DFT results

MgScO(BO3) [#8] by PBE -> net magnetic moment μ 0.0 Bohr magnetons per atom
orthorhombic silver tantalate [#63] by r2SCAN -> net magnetic moment μ 0.0 Bohr magnetons per atom